Computed values

According to r2SCAN+rVV10, monoclinic C12H19NO4 (P21, monoclinic) has a ⟨V_Bader⟩(C) of 9.3 Å3, a ⟨V_Bader⟩(H) of 5.4 Å3, a ⟨V_Bader⟩(O) of 16.1 Å3 and a ⟨V_Bader⟩(N) of 10.4 Å3. According to DFT-HSE06, trigonal strontium manganese tin oxide Sr3MnSn2O9 (P-3m1, trigonal) has a largest absolute integrated magnetization in any Mn atomic sphere of 2.62 μB. At the DFT-r2SCAN level, orthorhombic intermetallic Y2CoNi2 (Immm, orthorhombic) shows a number of 4d electrons per yttrium atom in filled states of 2.2, a mean energy of the filled yttrium 4d states measured from the Fermi level of -2.26 eV, a number of 3d electrons per cobalt atom in filled states of 7.7, a mean energy of the filled cobalt 3d states measured from the Fermi level of -2.70 eV, a number of 3d electrons per nickel atom in filled states of 8.8 and a mean energy of the filled nickel 3d states measured from the Fermi level of -2.22 eV. According to r2SCAN+rVV10, monoclinic C10H20N4O6 (P21/c, monoclinic) has a computed minimum direct band gap of 2.64 eV.